Computed values

Crystal; Method; Remark; Minimum adatom–Ta distance at the TS of the lowest-barrier hop [angstrom]; Height above the topmost atom of the clean surface at the saddle point of the lowest-barrier hop [angstrom]; q_Bader at the saddle point of the easiest hop [e]; Adatom spin moment magnitude (Hirshfeld) at the lowest-barrier hopping saddle point [μB]
a single Mo adatom on Ta(110) with Si in a quarter of its top layer; r²SCAN+rVV10; the added element's arrangement is assumed; 2.40; 1.80; -0.32; 1.17